Simulation summary

Calculations on a phosphorus-on-gallium substitution in wurtzite gallium nitride in P63mc (q = +2) with r2SCAN meta-GGA (remark: such values missed their lab check) yield an initial-state N 1s core-level binding-energy shift relative to the perfect crystal, averaged over 4 atoms 1.7 Å from the defect center of 1.72 eV.